First-principles data

| crystal | case | functional | remark | result |
|---|---|---|---|---|
| COOH(ads) → CO(ads) + OH(ads) on mixed-terminated (N/Ti) TiN(100) | - | r2SCAN+rVV10//rev-vdW-DF2 | not checked against measurements | reaction energy (each species adsorbed separately) -0.42 eV |
| hydroxylated monoclinic ZrO2(-111), with 4.5 bridging OH per nm² | reaction HfCp2Me2 → Hf(C5H5)2Me* + Me* (HfCp2Me2 = bis(cyclopentadienyl)dimethylhafnium), 1.33 nm² cell | optB88-vdW//r2SCAN+rVV10 | not checked against measurements | reaction energy (from the separated reactants to the adsorbed products, with the surface annealed) -1.28 eV |
| carbon-doped oxide (SiCOH) with two CH3 for every three Si (amorphous Si₂₇C₁₈O₄₅H₅₄ model) | reaction Si-O + HF → Si-F + H-O of one molecule with one Si-O bond, lowest found in a search over such bonds | PBE0-D3(BJ) on r2SCAN+rVV10 geometries | the same calculation in r2SCAN+rVV10 missed its lab check on reaction energies; the glass is a bond-switching model | reaction energy (from the free gas and the empty glass, negative if favourable) -0.68 eV |
| amorphous SiOₓ with x = 1.75 (modelled as Si40O70) | reaction Si-O + HF → Si-F + H-O of one molecule with one Si-O bond, at one 1.63 Å bond picked for a low product, with the attacked Si bonded to 4 O, and the leaving O to 2 Si at an angle of 139° to the bond | r2SCAN+rVV10 | this method missed its lab check on reaction energies; the glass is a bond-switching model | reaction energy (from the free gas and the empty glass, negative if favourable) -1.02 eV |